First-principles data

[HSE06] Cs2CaMn2Te4 (space group C2/m), +2.4% biaxial strain in the (010) plane: computed VBM–CBM gap = 2.77 eV
[HSE06] Nb₂Mg₃O₈ (space group No. 12), uniaxial strain ∥ [100]: -1%: computed VBM–CBM gap = 5.93 eV
[HSE06+D3(BJ)] Si₂H₇N₃O₂ (space group No. 2): computed VBM–CBM gap = 5.13 eV
[PBEsol+DMFT] Al₄Pt₂CoTa (space group No. 123): computed VBM–CBM gap = 0.00 eV
[HSE06] GeHfO₃ (space group No. 221), at p = 12 GPa: computed VBM–CBM gap = 2.76 eV
[PBEsol] KRbS (space group No. 62): computed VBM–CBM gap = 2.30 eV
[HSE06] Zn₃CdS₃Se (space group No. 25): computed VBM–CBM gap = 2.58 eV
[HSE06] BeNaKGeCl₆ (space group No. 146), +2% equibiaxial strain in (0001): computed VBM–CBM gap = 5.28 eV
[PBEsol+DMFT] TiO₂(B) (space group No. 12), strained +2.25% in shear between [001] and [010]: computed VBM–CBM gap = 4.32 eV; vs expt.: TiO2 (TiO2 (B), C2/m): band gap 3.0 eV (n-type)
[HSE06] Sn₂GaAlBa₂H₂ (space group No. 156): computed VBM–CBM gap = 0.99 eV
[r2SCAN+D3(BJ)] InSbSeTe₂ (space group No. 160), at p = 6 GPa: computed VBM–CBM gap = 0.00 eV
[PBEsol+DMFT] Al3RhCo4Ir4 (space group P2/m): computed VBM–CBM gap = 0.00 eV